Computed values

compound & space group & system & experiment & method & remark & work function φ [eV] \\
\hline
Sb$_6$SeTe$_8$ & - & neutral vacancy on the Sb sublattice (next to 1 Se and 5 Te) in a sheet, calculated in a cell of 30 atoms & - & HSE & - & 4.78 \\
Ti3MoC4 & I4/mmm & (100) surface, 6.4 Å film & - & r²SCAN & - & 3.81 \\
hexagonal Be$_2$Zr & P6/mmm & (10$\bar{1}$1) face, film thickness 9.2 Å & - & HSE & doubtful: the cells may differ in a second way, such as a distortion that only some of them made, so their differences needn't come from the stated change & 3.58 \\
VPt$_8$ & - & (110) film, t ≈ 12 Å, outermost Pt atoms replaced with Au & - & r²SCAN & - & 5.11 \\
orthorhombic La$_3$B$_4$ & Immm & (100) face, film thickness 7.9 Å & - & r²SCAN & - & 2.43 \\
orthorhombic Nb$_2$CN & Imm2 & (100) face, film thickness 6.0 Å & - & r²SCAN & - & 4.03 \\
tetragonal TaNb$_2$W$_3$ & P4/mmm & (110) face, film thickness 9.1 Å & - & HSE & - & 4.81 \\
tetragonal Hf$_3$Ru$_2$Pd & P4/mmm & (101) face, film thickness 12.1 Å & - & r²SCAN & - & 3.66 \\
orthorhombic ordered Ba$_{0.75}$Sr$_{0.25}$ & Cmcm & (001) face, film thickness 13.7 Å & - & GGA-PBEsol & - & 2.51 \\
cubic Rh$_3$Ga & Pm$\bar{3}$m & (111) face, film thickness 6.6 Å & - & HSE12s & - & 4.82 \\
rutile VO$_2$ & P4$_2$/mnm & (110) face, film thickness 9.6 Å & VO2 (P21/c): work function = 4.81 eV & HSE & - & 6.10 \\
Ta$_2$WTiC$_4$ & - & (100) film, t ≈ 9 Å, outermost Ti atoms replaced with Zr & - & HSE & - & 3.32 \\
monoclinic Ti$_4$Mo & P2$_1$/m & (010) face, film thickness 8.7 Å & - & rev-vdW-DF2 & - & 4.16 \\
Zr2Ni4InGa & P-3m1 & (11-20) surface, 10.4 Å film & - & SOGGA & - & 4.32 \\
tetragonal YRuSb$_2$ & P4/nmm & (101) face, film thickness 11.8 Å & - & r²SCAN & - & 4.41 \\
hexagonal IrPd$_5$ & P$\bar{6}$m2 & (11$\bar{2}$0) face, film thickness 4.1 Å & - & HSE & - & 4.68 \\
monoclinic In$_3$BiTe & P2$_1$/m & (010) face, film thickness 7.1 Å & - & vdW-DF-cx & doubtful & 3.88 \\
orthorhombic Zr$_3$GeO & Cmcm & (110) face, film thickness 13.4 Å & - & r²SCAN & - & 3.62 \\
cubic MoPd$_{12}$ & Im$\bar{3}$ & (001) face, film thickness 7.3 Å & - & r2SCAN+SOC & - & 4.91 \\
tetragonal Zr$_3$Au$_2$In & P4/mmm & (101) face, film thickness 12.0 Å & - & r2SCAN+SOC & - & 3.90 \\
orthorhombic Rb$_2$TiF$_5$ & Immm & (010) face, film thickness 9.5 Å & - & r²SCAN & - & 2.50 \\
rhombohedral Y$_2$Ni$_2$Se & R$\bar{3}$m & (10$\bar{1}$1) face, film thickness 13.4 Å & - & LDA & - & 2.50 \\
BaCuBiAs & P4/nmm & (100) surface, 8.7 Å film & - & HSE & doubtful & 3.70 \\
orthorhombic Ru$_6$Al$_5$P & Immm & (001) face, film thickness 18.8 Å & - & HSE & - & 4.75 \\
BaLaPd$_2$Ga$_2$ & - & (11-20) film, t ≈ 9 Å, outermost Ga atoms replaced with Pb & - & GGA-PBEsol & - & 3.53 \\
AuSn & P4/mmm & (110) surface, 14.6 Å film & - & PBEsol+D3(BJ) & - & 4.34 \\
Zr3N2 & R3m & (11-20) surface, 6.4 Å film & - & r²SCAN & - & 3.31 \\
tetragonal HfTiGe & I4/mmm & (001) face, film thickness 22.1 Å & - & optPBE-vdW & - & 3.56 \\
SrCu3Ge2 & C2/m & (110) surface, 11.6 Å film & - & WC & - & 3.09 \\
tetragonal ZrTiCu & P4/nmm & (100) face, film thickness 4.6 Å & - & r2SCAN+rVV10 & - & 3.65 \\
orthorhombic SnPtO$_4$ & Cmmm & (010) face, film thickness 9.9 Å & - & r2SCAN+D3(BJ)-ATM & doubtful & 6.16 \\
MnRh2Ga & Fm-3m & (110) surface, 6.3 Å film & - & r²SCAN & - & 4.55 \\